At the r²SCAN+SOC level, ordered BiSeI₀.₅Cl₀.₅ (Pmn2₁) (remark: doubtful: it includes the strain energy of another functional's geometry) shows a mixing energy relative to BiSeI and BiSeCl in the Pnma structure of 12.72 meV per atom.